DFT results

Formula	System	Functional	Remark	Mean ICOHP of the intact Si–Si back bonds before modification, for surface Si bonded to 1 Cl of the added atoms [eV]	⟨ICOHP⟩ of intact Si–Si backbonds, after modification, surface Si with 1 added Cl [eV]
Si(100)-(2×1), with one OH and one H on each dimer, and every OH on the same side of the row, after replacing 1.7 OH per nm² by Cl	1.18 nm² cell	r2SCAN+rVV10	from a provisional projection	-5.38	-5.35